DFT results

r2SCAN+rVV10 run on a free-standing (101) film of 8 cation layers cut from polar orthorhombic (Pca21) ZrO2, polar axis c, at -1.5% biaxial strain, bare, faces named by its polarization as cut (remark: not checked against measurements; the film left that phase as it relaxed, and what it became depends on the search) finished: excess stress per face along the cell's 4.99 Å edge (positive if tensile) = -3.13 N/m, excess stress per face perpendicular to the cell's 4.99 Å edge (positive if tensile) = 9.07 N/m, magnitude of the shear excess stress per face along the cell's 4.99 Å edge = 0.04 N/m